{"compound": "Hf2CuGe4", "space_group": "Cmcm", "system": "Sn at infinite dilution", "method": "r2SCAN", "heat of solution of Sn on Ge's site [eV]": 0.51, "heat of solution of Sn on Ge's site at saturation [eV]": 0.51, "change of volume by one atom of Sn on Ge's site [Å³]": 7.2}